First-principles data

the reaction MoH2Cp2* → MoH2(Cp)* + (Cp)* on Mo(110) precovered with 4.6 NH per nm² (1.75 nm² cell) was studied in harmonic transition-state theory on r²SCAN+rVV10//rev-vdW-DF2 (remark: the same calculation in rev-vdW-DF2 missed its lab check on clean surfaces' barriers; may be too fast, as any rise to the separated fragments isn't counted), where its log10 of the forward rate constant in s⁻¹ at 200 °C equals 9.6, its log10 of the forward rate constant in s⁻¹ at 300 °C equals 10.2, its log10 of the forward rate constant in s⁻¹ at 400 °C equals 10.6 and its log10(sr) at 300 °C, with sr the reactive sticking coefficient without blocking by the layer equals 0.0.

a Si dangling bond (backed by two Ge and one O) with added O near the interface of HfO2/SiO2 on Si0.75Ge0.25(001) strained to Si (0.4 Å into the Si0.75Ge0.25 from interface 4, lower (001) face of Si0.75Ge0.25 against SiO2) was studied in TASK (remark: one site in one model; one charge is only metastable; a lower structure may be missing; the passivant also bonds to other atoms; includes a wider rearrangement of the stack; the same calculation in HSE06 missed its lab check), where its thermodynamic charge transition level ε(0/-1) referenced to the Si0.75Ge0.25 valence band maximum equals -0.28 eV.

Within r2SCAN, a P substitutional on N (PN) in AlN (aluminum nitride) (ground-state configuration in each charge state) (remark: one charge would lose its carrier to a band; not checked against measurements) is found to have an ε(+2/+1) − Ev of -0.17 eV, a pressure coefficient of ε(+2/+1) − EV of 2 meV/GPa and a rate of change with pressure of EC − ET for the (+2/+1) level of 40 meV/GPa.

The reaction OH* + AcOH → OAc* + H2O (AcOH = acetic acid) on methylated amorphous SiO2 (a model of SiOCH), with 2.8 Si-CH3 and 1.4 OH per nm² (1.45 nm² cell) was studied in r²SCAN+rVV10 (remark: this method missed its lab check on barriers; one patch of a glass that a learned potential made; the slab may have a lower form), where its ETS − E(separated reactants) equals -0.02 eV.

RuO4 adsorbed on the bare (111) facet of Cu (adsorbed without dissociation, 1.14/nm²) was studied in r²SCAN+rVV10, where its E_def(surface) equals 0.26 eV, its distortion energy of the adsorbate, E_dist,ads equals 4.02 eV, its interaction energy of adsorbate and substrate frozen in their adsorbed geometries equals -7.90 eV, its ΔEc,nl on adsorption (nonlocal dispersion term) equals -0.46 eV, its ZPE change on adsorption equals -0.03 eV and its highest harmonic vibrational frequency of the adsorbate equals 981 cm^-1.

6.25% Ce-substituted polar orthorhombic ZrO2 (Pca21) with layer-by-layer dopant filling of adjacent cation planes normal to b (stress: 0, cell: Zr30Ce2O64, polarization switching: homogeneous, path: via tetragonal) was studied in r²SCAN+rVV10 (remark: this method missed its lab check; real films switch at far lower fields), where its theoretical intrinsic coercivity from the steepest slope of the polarization-reversal path, forward equals 9.3 MV/cm and its intrinsic coercive field from the maximum slope of the switching path, backward equals 9.4 MV/cm.

An O atom (bonded to 1 In, 1 Ga and 2 Zn; 2.85 Å from the defect) at interstitial H (charge -1; as a hydroxyl; nearest metals Zn at 2.3 Å, Ga at 2.4 Å, Zn at 2.7 Å, In at 2.8 Å and Ga at 2.8 Å) in amorphous In-Ga-Zn-O (In:Ga:Zn = 3:1:2) was studied in r2SCAN (remark: not checked against measurements; a learned potential made the glass; it may ionize in a larger cell; metals trap two of the electrons, and in HSE06 such forms are almost never as stable as charge +1; includes a lasting rearrangement of the glass; without the cell's charged background, about 0.2 eV higher per unit of positive charge; with the core hole its sign may differ), where its O 1s binding energy shift without final-state effects, relative to the O average in the defect-free film equals 0.26 eV and its O 1s binding energy shift without final-state effects, relative to the same atom in the absence of the defect equals 0.01 eV.

Within scalar-relativistic r²SCAN, an isolated pair of neutral Be and Ba atoms (lowest electronic state found, spin-unrestricted) is found to have an expectation value of the total spin-squared operator S² at r = 0.4 Å of 2.15, an expectation value of the total spin-squared operator S² at r = 0.45 Å of 2.16, an expectation value of the total spin-squared operator S² at r = 0.5 Å of 2.49, an expectation value of the total spin-squared operator S² at r = 0.6 Å of 6.00, an expectation value of the total spin-squared operator S² at r = 0.7 Å of 2.01 and an expectation value of the total spin-squared operator S² at r = 0.8 Å of 2.01.

L12 TiPt3 (Pm-3m) (after r2SCAN structural relaxation) was studied in HSE06, where its resistivity–mean free path product, constant-λ approximation equals 50.2 ×10⁻¹⁶ Ω m².

the reaction Mo(N(CH3)2)4* → Mo(CH3NCH2)(N(CH3)2)3* + H* on Mo/N-terminated β-Mo2N(001) was studied in harmonic transition-state theory on optB88-vdW//rev-vdW-DF2 (remark: the same calculation in rev-vdW-DF2 missed its lab check on barriers), where its log10 of the forward rate constant in s⁻¹ at 200 °C equals 6.8, its log10 of the forward rate constant in s⁻¹ at 300 °C equals 7.8, its log10 of the forward rate constant in s⁻¹ at 400 °C equals 8.5, its log10(k_rev/s⁻¹) at 300 °C, per site at unit coverages equals 2.3 and its log10 of the reaction probability per gas-surface collision at 300 °C equals 0.0.

A Sb substitutional on Hf (SbHf) in orthorhombic ordered Hf0.5Zr0.5O2 (Cmmm) (μi = μi(pure element) for every species) was studied in HSE06 (remark: a hybrid suits this metal reservoir poorly; not checked against measurements), where its formation energy (EF = Eg/2) equals 6.75 eV, its favored charge state for the Fermi level at the gap center equals 1 e, its formation energy (charge +1, Fermi level at VBM) equals 4.09 eV and its formation energy (charge -1, Fermi level at VBM) equals 11.01 eV.

Within LAK on r²SCAN geometries, a Ga atom (bonded to 3 O; to 4 O without the defect; 2.47 Å from the defect) at an O vacancy (charge +2; the missing O was bonded to 1 Ga and 2 Zn; nearest metals Ga at 2.5 Å, Zn at 2.8 Å, Zn at 2.9 Å, In at 3.0 Å and Ga at 3.7 Å) in amorphous InGaZnO4 of low density (4.75 g/cm³) (remark: such values missed their lab check; a learned potential made the glass) is found to have a gallium-71 quadrupolar coupling C_Q of 56.6 MHz.

an isolated Ti⁰–Mo⁰ atom pair (collision: head-on, energy: CM frame, electronic state: lowest found) was studied in scalar-relativistic CCSD(T) (remark: not checked against measurements), where its minimum approach distance at an energy of 1000 eV equals 0.580 Å and its minimum approach distance at an energy of 3000 eV equals 0.3992 Å.

rutile TiO2 with 1 Ge for Ti in 8 formula units ((001) film at 0% biaxial strain, space group C2/m, the ideal rutile cell's axes a ≤ b) was studied in LDA (remark: not checked against measurements), where its length of lattice vector a equals 4.533 Å, its lattice constant b equals 4.533 Å, its lattice parameter c equals 2.916 Å, its formula-unit volume equals 29.95 Å^3 and its max. cell-angle deviation from 90° equals 0.1 deg.

The band of the antisymmetric N-H stretch of NH2 bonded to Hf and Si (mixed with the N-H stretch of weakly hydrogen-bonded NH bonded to two Si; one mode per cell) at the reacting site after the step N-H* + Hf(NEtMe)4 → N-Hf(NEtMe)3* + HNEtMe on (0001) surface of β-Si3N4 bearing 6.0 NH2 and 6.0 NH per square nanometer (1.5 nm² supercell) was studied in PBEsol (remark: not checked against measurements; the product may have lower forms), where its IIR per cell (E ⊥ surface) equals 1.7 km/mol.

A Mg substitutional on Al (MgAl) in tetragonal CuAl2 (copper dialuminide) (I4/mcm) was studied in r2SCAN, where its ΔV_rel, 192-site supercell equals 4.3 Å^3, its shortest defect–Cu distance equals 2.63 Å, its displacement of the Mg defect atom from its site center equals 0.07 Å and its Bader charge of the Mg defect atom equals 1.58 e.

R3m InGaZnO4 with 25% of the In atoms replaced by Ge (3.1×10²¹ cm⁻³) (host crystal with unmixed Ga and Zn layers at its undoped r2SCAN lattice constants, regularly spaced neutral dopants, without spin-orbit effects) was studied in TASK on r²SCAN geometries (remark: the same calculation in HSE06 missed its lab check), where its optical effective mass along the c axis (undoped host, rigid bands, same electron concentration) equals 1.07 m0 and its optical effective mass normal to c of the undoped host at the same electron density in the rigid-band approximation equals 0.549 m0.

An O atom (bonded to 1 In and 2 Ga; to 2 In and 2 Ga without the defect; 1.86 Å from the defect) at interstitial H (charge +1; as a hydroxyl; nearest metals Zn at 2.4 Å, Ga at 2.5 Å, In at 2.6 Å, In at 2.9 Å and Ga at 3.0 Å) in amorphous In-Ga-Zn-O (In:Ga:Zn = 3:2:1) was studied in HSE06 on r²SCAN geometries (remark: such values missed their lab check; a learned potential made the glass), where its ¹⁷O quadrupolar coupling constant C_Q equals 2.40 MHz.

Within optB88-vdW//rev-vdW-DF2, the reaction Ru(dmpd)* + O* → Ru(CH3C(CH2)CHC(CH2)CH2)* + OH* on Ru(10-15) (dmpd: 2,4-dimethylpentadienyl) (remark: the same calculation in rev-vdW-DF2 missed its lab check) is found to have a reaction barrier referenced to the separately adsorbed reactants of 1.79 eV.

the gas-phase reaction SbH2(NH2) → SbH2 + NH2 was studied in a collision-limit estimate on ωB97M-V//PBE0-D3(BJ) (remark: not checked against measurements), where its maximum possible log10 k∞ at 200 °C, k∞ in s⁻¹ equals -10.4, its maximum possible log10 k∞ at 300 °C, k∞ in s⁻¹ equals -5.6 and its maximum possible log10 k∞ at 400 °C, k∞ in s⁻¹ equals -2.2.

The reaction SiMe2(NMe2)2 → SiC6H18N2(H)* (in which the surface's O-H bond parts, with what it took from the surface in brackets; SiMe2(NMe2)2 = bis(dimethylamino)dimethylsilane) on a-MoO3 surface (4.1 OH nm⁻²) representing the native oxide of molybdenum (A = 1.46 nm², P = 10 Pa) was studied in transition-state theory on rev-vdW-DF2//r²SCAN+rVV10 (remark: this method missed its lab check on sticking probabilities; an electron probably moves on adsorption; no saddle was found; one patch of a glass that a learned potential made; the adsorbed molecule is an ion), where its log10(forward TOF / s⁻¹) at 250 °C, without the back reaction equals 4.3.

The removal of one surface atom as AlCl3(g) on alpha-Al2O3 (0001) bearing 15.3 bridging OH per nm², with 10.2 OH per nm² replaced by Cl (surface unit cell of 1.37 nm²) was studied in r²SCAN+rVV10 (remark: not checked against measurements; a rebuilt layer, which a real surface needn't reach; an upper bound), where its minimum removal energy over the sites sampled, any ligands coming from the surface equals 1.40 eV.

C on O's site in rutile SnO2 (P42/mnm) (charge +2, atom: O with 1 C at 1.28 Å and 2 Sn at 2.14 to 2.43 Å, 1.3 Å from the defect) was studied in HSE06 ΔSCF on r²SCAN geometries (remark: such values missed their lab check), where its ΔBE(O 1s) vs. defect-free bulk equals 2.91 eV.

Within PBEsol on HSE06 geometries, interstitial Co (Co_i) in GaN (gallium nitride) (charge +2, spin 3/2, about C3v symmetry, nucleus: Ga with 4 N at 1.84 to 2.09 Å and 1 Co at 2.33 Å, 2.33 Å from the atom with the most spin, mean of 3 alike) is found to have a CQ(⁶⁹Ga) of -51.0 MHz and a Voronoi spin population of the atom of -0.002 electrons.